Simulation summary

| formula | case | functional | remark | minimum segregation energy over all sites, relative to the most stable bulk Ir site (negative if bound) [eV] |
|---|---|---|---|---|
| Co at the Σ5 (210)[001] symmetric tilt grain boundary of Ir (fcc) | GB solute coverage = 1.21 atoms nm⁻² | PBEsol | the same calculation in r2SCAN missed its lab check | -0.21 |